First-principles data

compound & space group & method & volume [A^3/atom] \\
\hline
ordered Na$_{0.25}$Li$_{0.75}$H & Pmmm, no. 47 & PET-OMat-S (machine-learned potential) & 9.6 \\